Simulation summary

rhombohedral potassium bismuth telluride (KBiTe₂) (space group R-3m, no. 166)
functional: PBEsol
atomic volume: 35.9 A^3/atom

orthorhombic francium cesium platinum hydride (Fr₃CsPt₂H₄) (space group Amm2, no. 38)
functional: HSE06
lattice constant a: 6.424 Å
cell parameter along the b axis: 6.426 Å
length of lattice vector c: 13.60 Å
density: 7.077 g/cc
⟨dNN⟩: 2.287 Å
shortest bond length from Fr to its first coordination sphere: 3.217 Å

C15 Laves phase BaPd2 (space group Fd-3m)
functional: WC
electronic density of states near the Fermi level (within about 0.2 eV): 0.316 states/eV per atom

orthorhombic intermetallic Ti₂MoSn (space group Cmcm, no. 63)
functional: HSE06
atomic volume: 16.9 A^3/atom

rhombohedral S₂Se₄Zr₃ (space group R3, no. 146), ε_[0001] = -1%, uniaxial
functional: HSE06+D3
atomic volume: 24.8 A^3/atom

4H hexagonal Ag, (0001) biaxial strain, ε = -2%
functional: HSE06
lowest Γ-point phonon frequency excluding acoustic modes (imaginary reported as negative): 41.70 cm-1

rhombohedral platinum aluminum oxide (PtAlO₂) (space group R-3m, no. 166)
functional: HSE06
electronic density of states near the Fermi level (within about 0.2 eV): 0.062 states/eV per atom
GH: 127.9 GPa
E_VRH: 326.3 GPa
elastic constant C11: 405.7 GPa
elastic constant C12: 138.3 GPa
elastic constant C13: 94.70 GPa

tetragonal intermetallic VMn₂ (space group I4/mmm, no. 139)
functional: RPA@PBEsol
remark: doubtful: it includes the strain energy of another functional's geometry
enthalpy of formation: -0.11 eV/atom

monoclinic ordered MgS₀.₅Se₀.₂₅Te₀.₂₅ (space group Pm, no. 6)
functional: PET-OMat-S (machine-learned potential)
enthalpy of formation: -1.22 eV/atom

tetragonal CuInSe₄Si (space group I-4, no. 82)
functional: OFR2
calculated Eg (direct): 1.201 eV

SrBeSbH (space group P3m1)
functional: PBEsol
atomic volume: 18.4 A^3/atom

D019 Mg₃Y
functional: r2SCAN+SOC
electronic density of states near the Fermi level (within about 0.2 eV): 0.750 states/eV per atom